Simulation summary

compound	space group	method	heat of formation [eV/atom]
PdNiSn<sub>4</sub>	#123	DFT (PBEsol)	-0.33